Calculated properties

Formula, Symmetry, Method, Result
Sn2PtS6, P-3m1, SCAN+rVV10, harmonic mean of the directional hole effective masses 1.898 m_0
trigonal Ba3S2Se, No. 164, GGA-PBEsol, harmonic mean of the directional hole effective masses 0.541 m_0; VRH shear modulus G 24.84 GPa; modulus of elasticity (Hill average) 62.82 GPa; elastic stiffness coefficient c11 75.58 GPa; elastic stiffness coefficient c12 24.76 GPa
orthorhombic GaLiSeS, No. 24, r²SCAN, harmonic mean of the directional hole effective masses 0.579 m_0; highest Γ-point phonon frequency of the simulation cell 361.0 cm^-1; mixing energy relative to LiGaS2 and LiGaSe2 in the I-42d structure 5.064 meV atom⁻¹
rhombohedral CuSiPS, No. 160, r²SCAN, harmonic mean of the directional hole effective masses 0.504 m_0